DFT results

[PBE] CoAl (P4/mmm, #123), -2% biaxial strain in the (001) plane: unit-cell parameter a = 2.794 Å, c-axis length = 2.909 Å
[WC] AlIn2GaP4 (P-42m): hole effective mass mh* harmonically averaged over directions = 0.207 m_e
[AM05] AlB2-type HfB2: DOS near EF (about ±0.4 eV) = 0.089 states/eV per atom
[PBEsol] Ge4Te3Se (R3m): average volume per atom = 25.3 Å3/atom
[r2SCAN] ScAgGe (P31m, #157), neutral Ag antisite on the Ge site (next to 3 Ag and 6 Sc), 27 atoms/cell: DOS near EF (about ±0.4 eV) = 0.373 states/eV per atom
[RPBE] α-Ga2O3, neutral O-site vacancy, 40 atoms/cell: calculated widest DOS gap near the Fermi level EF = 2.235 eV, calculated energy gap between occupied and unoccupied states = 2.235 eV [measured: undoped Ga2O3 (α, corundum, R-3c): band gap = 5.1 eV]
[PET-OMAD-S (machine-learned potential)] NaLaAg2Zn2 (Cm): average volume per atom = 21.4 Å3/atom
[PBE] Ga2CO (P3m1, #156), neutral Ga self-interstitial, 36 atoms/cell: DOS near EF (about ±0.4 eV) = 0.066 states/eV per atom
[PBEsol] Be4CuZn (F-43m, #216), neutral Cu-site vacancy, 48-site supercell, all Δμ = 0 relative to the elemental phases (remark: doubtful: it includes the strain energy of another functional's geometry): defect formation enthalpy ΔHf = 2.41 eV
[PBEsol] FePdAs2Se2 (P21), (100) surface, 5.8 Å film (remark: doubtful): avg. NN distance rNN = 2.300 Å, slab thickness between the outermost nuclei = 4.138 Å, shortest interatomic distance = 2.246 Å
[PBE] SnPt2Se6, isolated sheet: conduction band minimum below the vacuum level = 4.47 eV
[PBE] TiCuAl4 (Amm2), (010) surface, 5.9 Å film: E_surf = 1.47 J m⁻²